Simulation summary

rhombohedral V2ZnN (vanadium zinc nitride) in R-3m, #166 (using the Ti2ZnN cell parameters) was studied in HSE06, where its D(E) averaged from about 0.2 eV below to about 0.2 eV above E_F equals 0.457 states/eV per atom and its Fermi-surface average of v_F equals 4.032 10⁵ m/s.
Within LDA, rhombohedral Cu2MoBr6 (copper molybdenum bromide) in R-3, #148 is found to have a D(E) averaged from about 0.2 eV below to about 0.2 eV above E_F of 0.681 states/eV per atom, a spin polarisation near the Fermi level of 89.49 % and a maximum local spin moment of 1.884 Bohr magnetons.
trigonal intermetallic Cu3Ir4Ga2 in P-3m1, #164 was studied in r²SCAN+SOC, where its D(E) averaged from about 0.2 eV below to about 0.2 eV above E_F equals 0.732 states/eV per atom.
tetragonal intermetallic Y4TiAl5 in P4/mmm, #123 was studied in PBEsol+SOC, where its D(E) averaged from about 0.2 eV below to about 0.2 eV above E_F equals 0.507 states/eV per atom, its maximum local spin moment equals 0.594 Bohr magnetons and its magnitude of the largest atomic orbital magnetic moment equals 0.005 Bohr magnetons.